Simulation summary

formula  space group  case  theory  remark  result
Si30C10O55H30 model of organosilicate glass (SiCOH) with a methyl-to-silicon ratio of 1:3  -  reaction Si-O + CH3OH → Si-OCH3 + H-O of one molecule with one Si-O bond, at one 1.64 Å bond picked as typical, with the attacked Si bonded to 3 O and 1 C, and the leaving O to 2 Si at an angle of 132° to the bond  PBE0-D3(BJ) on r2SCAN+rVV10 geometries  the same calculation in r2SCAN+rVV10 missed its lab check on reaction energies; the glass is a bond-switching model  overall reaction energy from the free gas molecule and guest-free glass to the product (negative if downhill) 0.25 eV
Si(111), with one Cl on each top Si atom  -  etch step (*Si)2SiCl2 + F2(g) → (*Si)SiCl2F + *SiF (F2 breaking the Si-Si back bond; once the site has reacted with 1 Cl2), 1.15 nm² cell  rev-vdW-DF2//r2SCAN+rVV10  not checked against measurements; an adsorbed atom starts beneath the surface; includes the strain of a crowded layer  E_ads before reaction (negative = bound) -0.17 eV
a free-standing (0001) film of 7 cation layers cut from wurtzite (P63mc) AlN  -  2×2 cell, with 3 × (OH⁻ added on the positive face and H⁺ added on the negative face), doped with 1 Lu for Al per 33 Å² cell, dopants in the middle layers  one-shot HSE06 on r2SCAN+rVV10 orbitals and geometries  not checked against measurements  solution energy (taking up rock-salt LuN and giving off wurtzite AlN) 2.093 eV per Lu
Pca2_1 ZrO2 (010) slab in vacuum (6 cation layers)  -  polar axis c, 2×1 cell, bare, doped with 2 N for O and 1 O vacancy per 54 Å² cell, dopants in the second cation layer  PBEsol on r2SCAN+rVV10 geometries  not checked against measurements; the doped film is only metastable  ΔE_sol (reactant NH3, product H2O) 2.329 eV per N; dopant-induced shift in the vacuum-level step ΔE_vac (dopant side minus far side) -0.24 eV
one incorporated water molecule, molecular or as an OH pair, in amorphous In-Zn-O with atomic ratio In:Zn = 2:1  -  at a site beside a void where it rests at charge 0 as two hydroxyls, with O bonded to In at 2.26 Å, In at 2.27 Å, In at 2.31 Å, and O bonded to Zn at 1.99 Å, In at 2.18 Å, Zn at 2.25 Å  DD-PBE0  a learned potential made the glass; not checked against measurements, and a related check on crystals missed; one site in one model  E(2 OH) − E(intact molecule) -0.92 eV
4H-SiC  P63mc  Mg on Si's site next to Ti on Si's site, 4H polytype, charge -1, spin 1/2, on the quasi-cubic site of Si and the quasi-cubic site of Si, about C1 symmetry, nucleus: C with 4 Si at 1.88 to 1.90 Å, 2.86 Å from the atom with the most spin  PBEsol on HSE06 geometries  -  isotropic ¹³C hyperfine coupling constant 9.70 MHz; ¹³C anisotropic hyperfine parameter b (A∥ = a + 2b) 6.42 MHz; atomic spin population (Voronoi partitioning) 0.059 electrons
Si dangling bond (backed by two Si and one Ge) with Sb in place of the Si near the interface of SiO2 on Si0.5Ge0.5(001) strained to Si  -  0.8 Å into the Si0.5Ge0.5 from interface 2  r²SCAN  one site in one model; shallow levels aren't counted  charge state with the lowest formation energy at every Fermi level in the Si0.5Ge0.5 gap 0.00 e
amorphous In-Ga-Zn-O (In:Ga:Zn = 2:1:3)  -  Zn atom (bonded to 5 O at 1.96 to 2.19 Å), defect-free, quenched sample 5  r2SCAN with semicore states  such values missed their lab check; a learned potential made the glass  ⁶⁷Zn quadrupolar coupling constant C_Q 7.4 MHz